First-principles data

HISS predicts that S on O's site in monoclinic HfO2 (P21/c) (on the O site with 3 Hf neighbours at a mean 2.08 Å, net spin 0 μB at charge +6 and 1 μB at charge +5, in a metastable form at charge +6) (remark: it has rearranged away from the named sites; the same atoms are lower as another defect; one charge is never the lowest (negative U); an unsure charge correction; other motions may carry the capture; one vibration describes it poorly; such barriers missed their lab check, and real ones can be far lower) has a Marcus capture barrier (electron capture at charge +6) of 0.43 eV.
r2SCAN predicts that the vacancy–vacancy complex (V(Si)–V(Si)) in diamond cubic Si (Fd-3m) (μ_tot(q = 0) = 0 μB, μ_tot(q = -1) = 1 μB) (remark: may be a broken-symmetry spin state; the spin is unsure; such barriers missed their lab check, and real ones can be far lower) has a Marcus capture barrier (electron capture at charge 0) of 0.03 eV and a Marcus capture barrier (hole capture at charge -1) of 0.21 eV.